Calculated properties

## AlMe3 adsorbed on Si(100)-(2×1), with one NH2 and one H on each dimer, and every NH2 on the same side of the row, molecular adsorption, coverage 0.85 nm⁻²
ωB97M-V//r²SCAN+rVV10 results
remark: not checked against measurements; counts from the monomer, though the vapour can be largely dimers
adsorption energy E_ads (negative = exothermic): -1.38 eV